Computed values

r²SCAN+rVV10 gives the reaction C2H5* + H* → C2H6(g) (recombinative desorption) at two bonded surface atoms (In-C2H5 and P-H) on otherwise bare InP(111)A-(2 × 2) surface (1.80 nm² cell) a C-H distance at the transition state (a bond that the reaction forms) of 1.66 Å, a In-C distance at the transition state (a bond that the reaction breaks) of 2.38 Å, a P-H distance at the transition state (a bond that the reaction breaks) of 1.65 Å and a lower bound on the transition state's imaginary frequency of 1089 cm-1.
r²SCAN+rVV10 gives the reaction CH3* + H* → CH4(g) (recombinative desorption) at the two atoms of one dimer (Ge-CH3 and Sn-H) on 2×1-reconstructed Ge(001), otherwise Cl-terminated (2.56 nm² cell) (remark: the surface rearranged as it relaxed) a C-H distance at the transition state (a bond that the reaction forms) of 1.57 Å, a Ge-C distance at the transition state (a bond that the reaction breaks) of 2.18 Å, a Sn-H distance at the transition state (a bond that the reaction breaks) of 2.33 Å and a lower bound on the transition state's imaginary frequency of 1239 cm-1.